First-principles data

compound; symmetry; system; theory; result
Ba2VO3F3; Cm; -; PET-MAD, harmonic (on a structure that the potential relaxed and DFT didn't); "lowest optical phonon at Γ (negative if imaginary) by a learned potential 84 cm⁻¹; highest phonon at Γ without the LO shift by a learned potential 884 cm⁻¹; lowest phonon among the waves that double the cell (negative if imaginary) by a learned potential 25 cm⁻¹; most imaginary phonon (negative, or 0 if there is none) by a learned potential 0 cm⁻¹; top of the phonon spectrum by a learned potential 935 cm⁻¹; mean phonon frequency by a learned potential 288 cm⁻¹"
W3Re; Pm-3n; -; PET-MAD, harmonic (on a structure that the potential relaxed and DFT didn't); "lowest optical phonon at Γ (negative if imaginary) by a learned potential 103 cm⁻¹; highest phonon at Γ without the LO shift by a learned potential 236 cm⁻¹; lowest phonon among the waves that double the cell (negative if imaginary) by a learned potential 68 cm⁻¹; most imaginary phonon (negative, or 0 if there is none) by a learned potential 0 cm⁻¹; top of the phonon spectrum by a learned potential 245 cm⁻¹; mean phonon frequency by a learned potential 137 cm⁻¹"
Pt₃NiO₆; Cmmm, No. 65; element: Ni; PET-OMat, harmonic (on a structure that the potential relaxed and DFT didn't); "lowest optical phonon at Γ (negative if imaginary) by a learned potential 121 cm⁻¹; highest phonon at Γ without the LO shift by a learned potential 716 cm⁻¹; lowest phonon among the waves that double the cell (negative if imaginary) by a learned potential -36 cm⁻¹; most imaginary phonon (negative, or 0 if there is none) by a learned potential -36 cm⁻¹; top of the phonon spectrum by a learned potential 754 cm⁻¹"